Computed values

With PBEsol, we obtain for LiAsO$_{3}$ (lithium metaarsenate) (C2/m, no. 12) an E$_{form}$ of -1.54 eV/atom.